Calculated properties

GGA-PBE run on barium calcium tungsten oxide (space group I4/m) finished: density = 6.52 g/cm³, energy above the convex hull of competing phases = -59 meV atom⁻¹, atomisation energy per atom = 6.09 eV per atom
r²SCAN run on Cs₂ReBr₆ (space group Fm-3m) finished: density = 4.85 g/cm³, energy above the convex hull of competing phases = -124 meV atom⁻¹, atomisation energy per atom = 3.16 eV per atom
r²SCAN run on Li2Mn2GaTe5 (space group C2/m) finished: density = 4.53 g/cm³, energy above the convex hull of competing phases = 132 meV atom⁻¹, atomisation energy per atom = 2.96 eV per atom, density of states at the Fermi energy = 0.31 per eV per atom
r²SCAN run on Li₂GeWO₆ (space group C2) finished: density = 5.66 g/cm³, energy above the convex hull of competing phases = 90 meV atom⁻¹, atomisation energy per atom = 5.36 eV per atom
GGA-PBE run on CaZr₂Zn₆ (space group P6/mmm) finished: density = 5.99 g/cm³, energy above the convex hull of competing phases = -23 meV atom⁻¹, atomisation energy per atom = 2.65 eV per atom, density of states at the Fermi energy = 0.40 per eV per atom
r²SCAN run on Pa3Sb4 (space group I-43d) finished: density = 10.04 g/cm³, energy above the convex hull of competing phases = -48 meV atom⁻¹, atomisation energy per atom = 4.85 eV per atom, density of states at the Fermi energy = 1.42 per eV per atom
r2SCAN+U run on VReCl₆ (space group Pnnm) finished: density = 3.41 g/cm³
GGA-PBE run on Ta₅IrB₂ (space group I4/mcm) finished: density = 15.83 g/cm³, energy above the convex hull of competing phases = 131 meV atom⁻¹, atomisation energy per atom = 8.09 eV per atom, density of states at the Fermi energy = 0.57 per eV per atom